Calculated properties

1. TlGaO₂ (thallium gallium oxide) (P4mm, #99): rev-vdW-DF2 electron effective mass m* 0.25 m0
2. As1 B3 Sb2 (Imm2, #44), -0.75% biaxial strain parallel to (001): DFT-PBEsol electron effective mass m* 0.30 m0